Formula  Space group  System  Theory  Remark  Result
trigonal SrSb2O6 (10-12) covered by hexagonal GaN (11-20)  -  -  r2SCAN+rVV10 with HSE06 band edges  -  valence offset (film less substrate) 2.80 eV; conduction offset (film less substrate) 1.14 eV
monoclinic BiVO4 (010) covered by tetragonal KAlF4 (001)  -  -  r2SCAN+rVV10 with HSE06 band edges  -  valence offset (film less substrate) -0.859 eV; conduction offset (film less substrate) 5.70 eV
hexagonal ZnS (10-10) [4H polytype]/orthorhombic Y3TaO7 (110) interface  -  -  r2SCAN+rVV10  -  work of separation 0.990 J/m²; shortest distance across 1.94 Å; interface dipole 1.15 eV
tetragonal Mo3B2 (201)/chalcopyrite CuAlTe2 (110) interface  -  -  r2SCAN+rVV10  -  shortest distance across 2.09 Å; interface dipole 0.400 eV
fcc Pt (111)/orthorhombic LaGaO3 (110) interface  -  -  r2SCAN+rVV10  -  shortest distance across 2.05 Å; interface dipole 1.56 eV
cubic KCl (100)/cubic SrS (100) interface  -  -  r2SCAN+rVV10  -  work of separation 0.657 J/m²; shortest distance across 3.07 Å; interface dipole -0.759 eV
CdO  Fm-3m  (100) surface  DFT (PBEsol)  -  work function 4.86 eV
alpha-Ta2C  P-3m1  partner: sapphire(0001)  r2SCAN meta-GGA  -  work of adhesion to sapphire(0001) by r2SCAN 1.05 J/m²; wetting ratio with sapphire(0001) by r2SCAN 0.17; energy of the interface with sapphire(0001) by r2SCAN 3.96 J/m²
fcc Ag (111)/palmierite-type Ba3V2O8 (0001) interface  -  -  r2SCAN+rVV10  -  shortest distance across 3.09 Å; interface dipole 1.92 eV
antifluorite Na2Te (111)/antifluorite K2Te (111) interface  -  -  r2SCAN+rVV10  -  work of separation 0.244 J/m²; shortest distance across 3.18 Å; interface dipole 0.396 eV
Ti4Ni2O  Fd-3m  -  r2SCAN meta-GGA  -  largest atomic moment 0.46 μB; magnetisation 0.40 T; size of the spin polarisation at Fermi level 43 %; lead of parallel spins over the best other order 7 meV per magnetic atom
MgVO2  I41/amd  -  HSE06 hybrid DFT  -  calculated least direct gap 3.77 eV
Pm-3m TiRe(100) on Fm-3m CaO(100)  -  -  r2SCAN+rVV10  -  shortest distance across 2.25 Å; interface dipole 3.44 eV
Ga2Ti2O7  C2/m  -  r2SCAN meta-GGA  -  formation energy -2.74 eV per atom
stannite Cu2CdGeTe4 (001) covered by cubic NaBr (100)  -  -  r2SCAN+rVV10 with HSE06 band edges  -  valence offset (film less substrate) -2.69 eV; conduction offset (film less substrate) 2.12 eV
V3Si on AlSb(001)  -  -  r2SCAN with HSE06 band edges  this method failed a lab check: a barrier's change between two contacts on one III–V crystal; this method failed a lab check: a barrier's change between two nitrides or other such compounds on Si or Ge  electron barrier 0.983 eV; hole barrier 0.588 eV
LaErIr2(113)  P4/mmm  -  DFT (PBEsol)  -  work function 3.02 eV
cubic ZnSe (110) covered by cubic LiBr (100)  -  -  r2SCAN+rVV10 with HSE06 band edges  -  valence offset (film less substrate) -1.40 eV; conduction offset (film less substrate) 2.40 eV
MAX-phase Zr2InN (0001)/fluorite CaF2 (111) interface  -  -  r2SCAN+rVV10  this method failed a lab check: work of separation  work of separation 0.602 J/m²
TaB2 on InGaAs2(110)  -  -  r2SCAN with HSE06 band edges  this method failed a lab check: a barrier's change between two contacts on one III–V crystal; this method failed a lab check: a barrier's change between two nitrides or other such compounds on Si or Ge  electron barrier -0.318 eV; hole barrier 0.837 eV
tetragonal Mo2B (001)/cubic Si (100) interface  -  -  r2SCAN+rVV10  this method failed a lab check: work of separation  work of separation 4.10 J/m²
cubic GaN (110) covered by fluorite CaF2 (110)  -  -  r2SCAN+rVV10 with HSE06 band edges  -  valence offset (film less substrate) -3.74 eV; conduction offset (film less substrate) 2.75 eV
P41212 SiO2(101) on P63mc CdSe(10-10), fit 2  -  -  r2SCAN+rVV10  -  work of separation 1.03 J/m²; shortest distance across 1.83 Å; interface dipole 1.28 eV
I4/mmm In(101) on P-3m1 Ag2BaS2(0001)  -  -  r2SCAN+rVV10  -  shortest distance across 2.81 Å; interface dipole -0.118 eV
Sc6Hg2N  Fm-3m  -  DFT (PBEsol)  -  net magnetic moment 0.00 μB per atom
Fe(110) on MgWO4(010) (wolframite structure)  -  -  r2SCAN+rVV10 with HSE06 band edges  -  electron barrier 0.577 eV
a-Al0.9In0.1O0.91N0.39/4H-SiC interface  -  -  r2SCAN meta-GGA  a learned potential made the glass  insulator density 3.40 g/cm³; insulator's optical permittivity 3.40
Fe(110) on AlF3(11−20) (rhombohedral trifluoride structure)  -  -  r2SCAN+rVV10 with HSE06 band edges  -  electron barrier 3.39 eV
Pnma BaI2(100) on P-31m PbSb2O6(10-12)  -  -  r2SCAN+rVV10 with HSE06 band edges  -  valence offset (film less substrate) 1.67 eV; conduction offset (film less substrate) 2.35 eV
amorphous Si2Y2O7 on GaN  -  -  r2SCAN with hybrid band edges  a learned potential made the glass  hole barrier 1.53 eV
IrSr deposited on a-Al2O3  -  -  r2SCAN meta-GGA  a learned potential made the glass; this method failed a lab check: effective work function on HfO₂  effective work function 3.26 eV
cubic Fe (110)/tetragonal CuAlSe2 (110) interface  -  -  r2SCAN+rVV10  this method failed a lab check: work of separation  work of separation 2.09 J/m²